According to HSE06, Ba$_4$Zr$_3$TiO$_{12}$ in P4/mmm has a formation energy of -3.36 eV atom⁻¹. At the HSE06 level, Ca$_7$Mo$_4$O$_{19}$ in C2/m shows a formation energy of -2.53 eV atom⁻¹. At the HSE06 level, LiCuF$_2$ in R$\bar{3}$m shows a formation energy of -2.16 eV atom⁻¹. According to r2SCAN+rVV10, HgSi8S in R3m has a formation energy of -0.06 eV atom⁻¹. At the r²SCAN level, Y2ZrN2 in Immm shows a formation energy of -1.47 eV atom⁻¹. According to r²SCAN, Ca$_2$RhAl$_3$ in P6$_3$/mmc has a formation energy of -0.61 eV atom⁻¹. At the r²SCAN level, LaAuO$_2$ in P6$_3$/mmc shows a formation energy of -2.38 eV atom⁻¹. At the HSE06 level, MgHg4Te5 in I-4 shows a formation energy of -0.43 eV atom⁻¹. According to r²SCAN, Ca$_2$Rh$_2$Al in Immm has a formation energy of -0.67 eV atom⁻¹. According to r²SCAN, Sc$_3$GaS$_6$ in R3 has a formation energy of -1.75 eV atom⁻¹. At the HSE06 level, wurtzite ZnTe shows a formation energy of -0.61 eV atom⁻¹. In the lab, ZnTe (F-43m) shows a formation enthalpy of -117.6 kJ/mol. According to r²SCAN, BaCu$_4$O$_4$ in P4/nbm has a formation energy of -1.11 eV atom⁻¹. At the r²SCAN level, Ti$_2$CO in I4$_1$/amd shows a formation energy of -1.92 eV atom⁻¹. At the r²SCAN level, ZrFe$_3$Si$_2$ in P6/mmm shows a formation energy of -0.48 eV atom⁻¹. According to r2SCANh, Mg$_2$CdS$_3$ in P$\bar{3}$m1 has a formation energy of -1.38 eV atom⁻¹. At the r2SCAN+rVV10 level, La$_4$O$_4$Se$_3$ in Amm2 shows a formation energy of -3.16 eV atom⁻¹.